## ZrSi4GeN8 [I-4]
PBEsol results
remark: doubtful: it includes the strain energy of another functional's geometry
ΔH<sub>f</sub>: -0.98 eV atom⁻¹

## In<sub>3</sub>As<sub>2</sub>Sb [#156], (11-20) facet, 8.8 Å film
LDA results
calculated band gap: 0.80 eV

## NiRuGeSi [#4], (0 0 1) facet, 14.1 Å film
PBE results
remark: doubtful: it includes the strain energy of another functional's geometry
E<sub>surf</sub>: 1.51 J m⁻²

## TaN, (11-20) film, about 7 Å thick, with Mo for the outermost Ta
r²SCAN results
DOS near E<sub>F</sub> (about ±0.2 eV): 0.342 states/eV per atom
spin polarisation of the electronic states near the Fermi level: -51.51 %
maximum site-projected spin moment: 0.342 μB

## Ag2P2Te5S [C2]
PBE+D3 results
ω<sub>max</sub>(Γ) of the simulation cell: 442.8 1/cm

## HfTiN2 [Pmmn], (010) surface, 4.4 Å film
PBEsol results
E<sub>surf</sub>: 1.62 J m⁻²

## Ge<sub>2</sub>SiCN<sub>4</sub>O<sub>2</sub> [#1]
PBEsol results
electron band mass: 0.58 m_0

## Zr<sub>4</sub>C<sub>3</sub>N [#221], neutral zirconium vacancy (V<sub>Zr</sub>) (next to 6 C), 32-atom cell, from the pure elements
MACE-MPA-0 (machine-learned potential) results
defect formation enthalpy ΔH<sub>f</sub>: 7.78 eV

## Co<sub>2</sub>GeS<sub>2</sub>Se [#4], (0 0 1) facet, 11.1 Å film
PBE results
EA: 4.90 eV

## AgW<sub>2</sub> [#164], (11-20) facet, 4.6 Å film
r²SCAN results
remark: doubtful: it includes the strain energy of another functional's geometry
E<sub>surf</sub>: 2.28 J m⁻²

## Hf<sub>3</sub>Se<sub>5</sub>S, substitutional tellurium impurity at the sulfur site (Te<sub>S</sub>) in a sheet, 1 in 4
r²SCAN results
IP: 5.93 eV

## CuAgAl2Se4 [I-4]
PBEsol results
ΔH<sub>f</sub>: -0.58 eV atom⁻¹

## IrNiSi<sub>2</sub> [#31]
PET-OMat-S (machine-learned potential) results
volume per atom: 13.5 Å³/atom

## GaAl<sub>3</sub>C<sub>2</sub>O<sub>2</sub> [#6]
PBE+D3(BJ) results
volumetric mass density: 3.676 g/cm³
avg. NN distance r<sub>NN</sub>: 1.921 Å
a-axis lattice constant: 5.465 Å
lattice parameter b: 3.237 Å
c lattice constant: 5.616 Å
β (conventional cell): 110.0 °

## Pb<sub>2</sub>MoZrHf<sub>2</sub> [#12], neutral zirconium antisite on the lead site (Zr<sub>Pb</sub>), 36-atom cell, from the pure elements
PET-OMat-S (machine-learned potential) results
defect formation enthalpy ΔH<sub>f</sub>: 1.13 eV

## ZrBaO<sub>3</sub> [#140], (1 0 0) facet, 9.0 Å film
r²SCAN+D3(BJ)-ATM results
IP: 6.12 eV